Calculated properties

Calculations on the Pt 4f core level of β-PtO2 (space group Pnnm) (reference: platinum, in space group 225) with r²SCAN yield a binding energy from the valence band top of 73.56 eV, a binding energy shift of 2.49 eV, an initial state part of the shift of 1.48 eV and a screening part of the shift of 1.01 eV.